With hybrid DFT (HSE06), we obtain for BiInY6O2 in Fm-3m (-0.5% uniaxial strain along [110]) a calculated bandgap energy of 0.00 eV.
With hybrid DFT (HSE06), we obtain for Cs2SCl4IBr in I4mm a calculated E_g (direct) of 2.653 eV.
Calculations on AlFrS2 in C2/c (on the lattice of FrGaS2) with DFT (r2SCAN) yield a nearest-neighbor distance averaged over all atoms of 2.643 Å and an average Al-site bond length (4 nearest neighbors) of 2.266 Å.
Calculations on Ti3Ge in Pm-3n with DFT (PBEsol) yield a V/N of 15.5 Å3/atom.
Calculations on Hg3CdTe4 in Amm2 (+1.8% shear strain between [001] and [100]) with DFT (PBEsol) yield an energy relative to the unstrained structure of 0.633 meV/atom and a shearing stress of 0.347 GPa.
With DFT (r2SCAN), we obtain for Hf2PbSnO6 in R3m an average high-frequency dielectric constant of 5.250 and an orientationally averaged refractive index in the long-wavelength limit of 2.291.
With r2SCAN+D4, we obtain for MgNa2SiS4 in I-42m a formation energy per atom of -1.33 eV per atom.
With DFT (r2SCAN), we obtain for Fe2NiPd in Cmmm a bulk elastic modulus of 182 GPa.